Simulation summary

## orthorhombic Au2MgSc3 (Pmc2_1)
mBEEF results
electronic DOS in a window of about ±0.4 eV centered on the Fermi energy: 0.653 states/eV per atom